According to DFT (PBE), the (111) surface of CuAu3 (space group Pm-3m) (4.6 Å film) has a work function of 5.4 eV.

According to HSEsol, the ordered In0.25Ga0.25Al0.5N (100) surface (space group I-4, No. 82) (4.6-Å-thick slab) has a calculated smallest direct gap of 1.672 eV.

At the MACE-MPA-0 (machine-learned potential) level, Li2SO (space group P63mc) (remark: doubtful: the cell and its end members may not have kept one structure) shows an energy of mixing from LiO and LiS in the P63/mmc structure of -1.819 meV/atom.

At the HSE06 hybrid DFT level, a thin (110)-oriented layer of SiO2 (thickness: approx. 11 Å) shows a calculated smallest direct gap of 5.494 eV.

According to SevenNet-0 (machine-learned potential), the Al5Cu3Ni2 (110) surface (space group P4/mmm, No. 123) (4.2-Å-thick slab) has a surface energy of 1.2 J/m2.

According to SevenNet-0 (machine-learned potential), ordered Al0.75In1.25O3 (space group P1, No. 1) has a formation energy of -2.1 eV/atom.

According to DFT (PBEsol), the MnP-type SnPd (010) surface (3.9-Å-thick slab) has a mean distance to the nearest neighbour of 2.678 Å, a distance between the film's outermost nuclei of 3.066 Å and a shortest distance between two atoms of 2.678 Å.

At the DFT (PBE) level, ordered CsI0.75Br0.25 (space group Im-3m, No. 229) shows a volume of 49 Å³/atom.

At the DFT (PBEsol) level, the Nb2Ti3N5 (110) surface (space group I4/mmm, No. 139) (4.3-Å-thick slab) shows a density of states within about 0.2 eV of the Fermi level of 0.614 states/eV per atom.

At the SevenNet-0 (machine-learned potential) level, the O_i⁰ defect in GaInNAs (space group P3m1, No. 156) (36-atom supercell, referenced to the pure elements) shows a formation energy of -1.1 eV.

According to SevenNet-0 (machine-learned potential), the (100) surface of Ca4Bi2O (space group I4/mmm) (4.7 Å film) has a surface energy of 0.5 J/m2.

According to DFT-LDA, the V_Ti⁰ defect in CrTiC2 (space group R-3m, No. 166) (28-atom supercell, referenced to the pure elements) (remark: doubtful: it includes the strain energy of another functional's geometry) has a formation energy of 6.1 eV.

According to HSE06@PBE, the wurtzite CdSe (10-10) surface (space group P6_3mc, No. 186) (14.9-Å-thick slab) has an electron affinity of 4.4 eV. Experiment gives CdSe (P63mc) an electron affinity of 4.95 eV (approximate value).

At the DFT (PBE) level, a neutral N vacancy (site 3 of 8) in SnGeSiN4 (space group Pm) (28-atom cell, from the pure elements) shows a formation energy of 4.5 eV.

According to DFT (PBE), a sheet of SnGeC2 has an electron affinity of 3.0 eV.

According to DFT-LDA, the CuPt-ordered GaP0.5As0.5 (11-20) surface (3.9-Å-thick slab) has a calculated smallest direct gap of 1.941 eV. In the lab, GaP0.5As0.5 (alloy, F-43m) shows a smallest direct gap of 2.04 eV (polycrystal, 1e+17 carriers per cm³, 300 K, electroreflectance).